[MS-PBEl] TiCo7 (space group P-6m2, #187) (remark: doubtful): DOS within ~0.2 eV of EF = 0.933 states/eV per atom, spin polarisation of the electronic states near the Fermi level = -61.96 %, max. atomic spin moment ms = 1.724 μ_B
[WC] SnGe2SeTe2 (space group P-3m1, #164), +3% biaxial strain in the (11-20) plane: DOS within ~0.2 eV of EF = 0.034 states/eV per atom
[MS0] BaPtIrGa2 (space group I-4m2, #119): DOS within ~0.2 eV of EF = 0.375 states/eV per atom
[PBEsol] chalcopyrite CuTlTe2, +1.12% shear strain between [100] and [001]: DOS within ~0.2 eV of EF = 0.132 states/eV per atom, E_strain = 0.287 meV/atom, shear stress = 0.258 GPa
[HSEsol] chi-WCo3, -1.2% biaxial strain in the (0001) plane: DOS within ~0.2 eV of EF = 0.209 states/eV per atom, spin polarisation of the electronic states near the Fermi level = -18.77 %, max. atomic spin moment ms = 1.103 μ_B
[MS-B86bl] In4MnPd5 (space group P4/mmm, #123), on the lattice of Mg4MnPd5 (remark: doubtful): DOS within ~0.2 eV of EF = 0.366 states/eV per atom
[HSE12s] Mn2B3 (space group Cmcm, #63), spins alternating (001) planes: DOS within ~0.2 eV of EF = 0.225 states/eV per atom, max. atomic spin moment ms = 3.595 μ_B
[HSE06] Hf6Sb2As (space group P-62m, #189): DOS within ~0.2 eV of EF = 0.558 states/eV per atom
[r2SCAN] NbCr2InB4 (space group Pmmm, #47), on the lattice of VCr2InB4: DOS within ~0.2 eV of EF = 0.426 states/eV per atom
[mBEEF] Hf3GeO (space group Cmcm, #63), +1.2% uniaxial strain along [100]: DOS within ~0.2 eV of EF = 0.291 states/eV per atom
[r2SCAN] FeCo2Ga (space group P4/mmm, #123): DOS within ~0.2 eV of EF = 0.395 states/eV per atom, Fermi velocity averaged over the Fermi surface = 4.028 10⁵ m/s, spin polarisation of the electronic states near the Fermi level = -1.72 %, max. atomic spin moment ms = 2.942 μ_B
[HSE06] ZnSnBi2 (space group I-42d, #122): DOS within ~0.2 eV of EF = 0.021 states/eV per atom
[optB88-vdW] Mg4IrPtAl2 (space group P-6m2), at 4 GPa: DOS within ~0.2 eV of EF = 0.439 states/eV per atom
[PBEsol] LaEuMn2O6 (space group P4/mmm, #123) (remark: doubtful: the average over energy may be far from the value at the Fermi level itself, and can even change the other way): DOS within ~0.2 eV of EF = 1.246 states/eV per atom
[PBEsol+SOC] UFeSn (space group P-62m, #189) (remark: doubtful): DOS within ~0.2 eV of EF = 1.582 states/eV per atom, max. atomic spin moment ms = 1.428 μ_B, largest magnitude of the atomic orbital moment μL = 1.453 μ_B
[PBEsol+SOC] OsCoSn4 (space group I422, #97): DOS within ~0.2 eV of EF = 0.576 states/eV per atom